r2SCAN+rVV10 run on clean Co(0001) surface, Al atom (in C2H6Al; bonded to 2 C, and to 3 Co of the surface) of the adsorbed product of the step AlHMe2 → AlMe2* + H*, θ = 1.19 nm⁻² (remark: the product may have lower forms) finished: shortest bond length Al-C = 1.95 Å, longest bond length Al-C = 2.02 Å, shortest bond length Al-Co (to the surface) = 2.48 Å, longest bond length Al-Co (to the surface) = 2.50 Å, height above the adsorbate-free surface's top heavy atom = 2.1 Å